[harmonic transition-state theory on r²SCAN+rVV10//rev-vdW-DF2] the reaction AlH2(acac)* → AlH(acac)* + H* on Al/Ir-terminated IrAl(110), acac: acetylacetonate (remark: the same calculation in rev-vdW-DF2 missed its lab check on barriers): log10 of the reactive sticking coefficient at 300 °C = 0.0
[harmonic transition-state theory on r²SCAN+rVV10//rev-vdW-DF2] the reaction Ru(EtCp)(dmpd)* → Ru(EtCp)* + dmpd* on Ru(0001) precovered with 0.6 (EtCp) per nm², 1.59 nm² cell, dmpd: 2,4-dimethylpentadienyl (remark: the same calculation in rev-vdW-DF2 missed its lab check on clean surfaces' barriers; any barrier to entering the layer is left out; only an estimate, as no saddle converged; may be too fast, as any rise to the separated fragments isn't counted): log10(reaction probability per collision from the gas) at 300 °C, site blocking by the layer ignored = 0.0
[harmonic transition-state theory on r²SCAN+rVV10//rev-vdW-DF2] reaction RhCp(CO)2* → RhCp(CO)* + CO* on Rh(111) precovered with 1.3 (Cp) per nm², slab cell with a surface area of 1.57 nm² (remark: the same calculation in rev-vdW-DF2 missed its lab check on clean surfaces' barriers; the slab's lower magnetic state isn't used; may be too fast, as any rise to the separated fragments isn't counted): log10(reaction probability per collision from the gas) at 300 °C, site blocking by the layer ignored = 0.0
[harmonic transition-state theory on RPBE//rev-vdW-DF2] N2* → 2 N* on NH-precovered Ir(111) (3.9 NH/nm²), slab cell with a surface area of 1.03 nm² (remark: the barrier may be far too high, as the path may not begin at the reactant's lowest pose; counts from the reactant's rearranged layer; the top may be too high, as its layer is in a higher form than the reactant's; the search may have missed a lower arrangement of the layer): log10(reaction probability per collision from the gas) at 300 °C, site blocking by the layer ignored = -31.0
[harmonic transition-state theory on RPBE//rev-vdW-DF2] the reaction MoO2Br2* → MoO2Br* + Br* on Mo(110) precovered with 5.3 Br per nm², 1.12 nm² cell (remark: the barrier may be too high, as the path starts above the reactants' lowest state; the layer rearranges into a higher form than its reference, and a lower one may exist; may be too fast, as any rise to the separated fragments isn't counted): log10(reaction probability per collision from the gas) at 300 °C, site blocking by the layer ignored = -1.2
[harmonic transition-state theory on rev-vdW-DF2] the reaction N2* → 2 N* on Si-terminated tetragonal MoSi2(112) precovered with 16.9 Si per nm², 1.24 nm² cell (remark: this method missed its lab check on clean surfaces' barriers; the layer has a lower arrangement that the search missed; the surface itself rearranges; counts from the reactant's rearranged layer): log10 of the reactive sticking coefficient at 300 °C = -7.8
[harmonic transition-state theory on optB88-vdW//rev-vdW-DF2] the reaction CH3C(CH2)CH3* → CH3C(CH2)CH2* + H* on Al-terminated RuAl(100) precovered with 1.9 tmm per nm², 1.07 nm² cell, tmm: trimethylenemethane (remark: the same calculation in rev-vdW-DF2 missed its lab check on clean surfaces' barriers; any barrier to entering the layer is left out): log10(reaction probability per collision from the gas) at 300 °C, site blocking by the layer ignored = -5.1
[harmonic transition-state theory on r²SCAN+rVV10//rev-vdW-DF2] reaction Ni(tmeda)Cl2* → Ni(CH3N(CH2)CH2CH2N(CH3)CH3)Cl2* + H* on Al/Ni-terminated NiAl(110) precovered with 12.2 Al per nm², 1.64 nm² cell, tmeda: tetramethylethylenediamine (remark: the same calculation in rev-vdW-DF2 missed its lab check on clean surfaces' barriers; only an estimate, as no saddle converged; may be too fast, as any rise to the separated fragments isn't counted; may be bound too weakly, as this method favours another spin): log10 of the reactive sticking coefficient at 300 °C = 0.0